OH-terminated α-cristobalite SiO₂(101) with 4.9 OH nm⁻² as single silanols, reaction Zn-O-H* + GaMe3 → Zn-O-GaMe2* + CH4 (next cycle's ligand exchange; following O-H* + ZnMe2 → O-ZnMe* + CH4 and then O-ZnMe* + H2O → O-Zn(OH)* + CH4; the grafted Zn is bonded to one O and one OH of the surface), 1.63 nm² supercell / transition-state theory on rev-vdW-DF2//r²SCAN+rVV10 (remark: r2SCAN+rVV10 missed its lab check on barriers; a higher saddle may lie on the way; a lower path may exist) / base-10 logarithm of the forward reaction rate constant (s⁻¹) from the adsorbed complex at 300 °C 5.0 / base-10 logarithm of the forward reaction rate constant (s⁻¹) from the adsorbed complex at 400 °C 6.1